Computed values

Q: What does PBEsol give for In4AlP2As3 (space group Cm)?
A: The lowest optical phonon at the zone centre (negative if imaginary) is 47.00 cm⁻¹.

Task: estimate the PBEsol result for substitutional Sn on the Al site (SnAl) in Ba$_2$CaAl$_2$As$_4$ (space group P$\bar{1}$) (1/8 substitution) (remark: doubtful).
Answer: substitution energy 1.2 eV